Simulation summary

tetragonal Ba2TiS4 (space group I4/mmm)
functional: r2SCAN+rVV10
Ba 5p electron count per atom (filled states): 6.0
mean energy of the filled barium 5p states measured from the valence band edge: -12.12 eV
Ti 3d electron count per atom (filled states): 2.6
S 3p electron count per atom (filled states): 5.1
mean energy of the filled sulfur 3p states measured from the valence band edge: -2.06 eV

NiSeO2 (space group P1)
functional: r2SCAN+U shifted to the HSE06 gap
n at 589 nm along the indicatrix axis 28° from the crystallographic c axis: 2.22
principal refractive index at 589 nm (40° from a): 2.28
refractive index n at 49° from [010] (λ = 589 nm): 2.57

VPd3 (space group Pm-3m)
functional: r2SCAN
highest spin moment in any atom-centred sphere: 1.95 μB

rhombohedral Zr3O (space group R-3c)
functional: r2SCAN
interband contribution to ε_2 at 3 eV: 17
interband contribution to ε_2 at 5 eV: 8.2

orthorhombic SrZrBi3 (space group Pbcm)
functional: r2SCAN+rVV10
calculated electronic band gap E_g with SOC included: 0.00 eV

monoclinic Cs2US2Br4 (space group C2/m)
functional: r2SCAN + spin-orbit coupling
hole-band spin splitting: 0.00 meV
linear spin-splitting coefficient for holes: 0.00 eV Å
conduction-electron spin splitting: 0.00 meV
conduction-band spin-splitting coefficient α: 0.00 eV Å

orthorhombic HfBi (space group Pmmn)
functional: r2SCAN+rVV10
average Bader volume per Hf atom: 18.8 Å3
average Bader volume per Bi atom: 34.9 Å3

tetragonal Sc2HfAlN (space group P4/mmm)
functional: r2SCAN
interband contribution to ε_2 at 3 eV: 16
interband contribution to ε_2 at 5 eV: 6.1

hexagonal Sc2AlB6 (space group P6/mmm)
functional: r2SCAN
resistivity × MFP, worst axis: 21.4 ×10⁻¹⁶ Ω m²

rhombohedral Ca3Pt8Au (space group R3m)
functional: r2SCAN
Fermi-level density of states: 0.64 per eV per atom

K2SrF4 (space group Pbam)
functional: r2SCAN
r2SCAN E_g w/o SOC: 6.76 eV

Y2NiRh (space group P4/mmm)
functional: r2SCAN
Y 4d electron count per atom (filled states): 2.1
barycentre of the filled part of the Y 4d band referenced to the Fermi energy: -2.35 eV
Ni 3d electron count per atom (filled states): 8.9
barycentre of the filled part of the Ni 3d band referenced to the Fermi energy: -1.72 eV
Rh 4d electron count per atom (filled states): 8.4
barycentre of the filled part of the Rh 4d band referenced to the Fermi energy: -2.52 eV

tetragonal ScRh2Pt (space group P4/mmm)
functional: r2SCAN
Sc 3d electron count per atom (filled states): 1.8
barycentre of the filled part of the Sc 3d band referenced to the Fermi energy: -2.71 eV
Rh 4d electron count per atom (filled states): 8.3
barycentre of the filled part of the Rh 4d band referenced to the Fermi energy: -2.46 eV
Pt 5d electron count per atom (filled states): 8.9
barycentre of the filled part of the Pt 5d band referenced to the Fermi energy: -3.66 eV

tetragonal WRuZn (space group P4/nmm)
functional: r2SCAN
average partial charge on tungsten by Bader partitioning: 0.48 e
average partial charge on ruthenium by Bader partitioning: -0.67 e
average partial charge on zinc by Bader partitioning: 0.20 e

triclinic C12H15F3N4O2Sn (space group P-1)
functional: r2SCAN+rVV10
calculated lowest direct energy gap with spin–orbit effects: 4.32 eV

triclinic C18H38N4O8 (space group P-1)
functional: r2SCAN+rVV10
atomic volume: 8 Å^3/atom

monoclinic CrRh2Te4 (space group C2/m)
functional: r2SCAN
remark: metallic, and in good metals electrons carry most of the heat
Wiedemann–Franz estimate of the electron thermal conductivity in PBEsol at 300 K: 8.6 W/(m·K)
ratio of bulk to shear moduli (K/G): 1.81
longitudinal wave velocity: 3.78 km s⁻¹
transverse acoustic velocity: 2.13 km s⁻¹
mean acoustic wave velocity: 2.37 km s⁻¹
Debye temperature T_D: 247 K
κ_min: 0.55 W/(m·K)

CdBeBr4 (space group P-42c)
functional: r2SCAN+rVV10
distance between the nearest beryllium and bromine atoms: 2.19 angstrom
distance between the nearest cadmium and bromine atoms: 2.61 angstrom

Fe2Ni5Si (space group Pbam)
functional: r2SCAN
Fermi-level density of states: 0.81 per eV per atom

tetragonal IrPtAl2 (space group P4/mmm)
functional: r2SCAN
interband contribution to ε_2 at 3 eV: 8.2
interband contribution to ε_2 at 5 eV: 7.2

monoclinic Ca3Zn2Sn7 (space group P2/m)
functional: r2SCAN
formation energy: -0.3 eV per atom

tetragonal FeAgSn4 (space group I4/mcm)
functional: r2SCAN
EFG V_zz (Fe): 4.34 ×10²¹ V/m²
quadrupole asymmetry parameter for iron: 0.00
EFG V_zz (Ag): -4.65 ×10²¹ V/m²
quadrupole asymmetry parameter for silver: 0.00
EFG V_zz (Sn): 8.85 ×10²¹ V/m²
quadrupole asymmetry parameter for tin: 0.60

orthorhombic BaGaO(BO3) (space group Pccn)
functional: r2SCAN shifted to the HSE06 gap
refractive index n_a at 589 nm: 1.67
refractive index for 589 nm light polarised parallel to the b-axis: 1.64
n (E ∥ c, λ = 589 nm): 1.69

orthorhombic PaO2Cl (space group Cmcm)
functional: r2SCAN+rVV10
electron effective mass along the c axis: 8.1 m_0
effective electron mass in the a direction: 15 m_0